Calculated properties

Calculations on a Ga atom (neighbours O at 1.81, 1.89, 1.95 and 2.17 Å; H at 1.58 Å; nearest metal Zn at 2.88 Å; 1.58 Å from the defect) at interstitial H (charge -1; as H on metal; nearest metals Ga at 1.6 Å, Ga at 2.2 Å, In at 2.2 Å, Ga at 2.8 Å and Zn at 3.0 Å) in amorphous InGaZnO4 cooled from the melt at 270 K/ps with r²SCAN ΔSCF (remark: not checked against measurements; a learned potential made the glass; usually not the lowest form at this charge; without the cell's charged background, about 0.2 eV higher per unit of positive charge) yield a XPS chemical shift ΔEb of the Ga 2p level relative to its mean in the defect-free film of -0.33 eV. Calculations on a C atom (in C12H31MoN4; bonded to 3 H and C; one of 6 alike) of reacted Mo(NtBu)2(NMe2)2 (turned into C12H31MoN4 (with H from the slab, on O)) on a-SiO2 functionalized with OH at 4.1 groups/nm² (adsorbate coverage of 0.34 per nm²) with r²SCAN+rVV10 (remark: one small patch, and a learned potential made the glass; the surface is metastable, as it has a lower form; other products may be lower) yield a length of the C–H bond of 1.09 Å, a bond length d(C-C) of 1.53 Å and a height above the topmost non-hydrogen atom of the adsorbate-free surface of 4.1 Å. With GGA-PBEsol, we obtain for cluster of 3 In atoms on Ru(0001) (lowest-energy structure found, unreacted with the surface) (remark: the same calculation in r2SCAN+rVV10 missed its lab check) an energy gain per atom on clustering of isolated adatoms (positive if clustering is favorable) of 0.11 eV, a reaction energy for cluster(N) → cluster(N−1) + isolated adatom, all adsorbed of 0.28 eV and a binding energy per atom relative to free atoms (positive = bound) of 3.63 eV.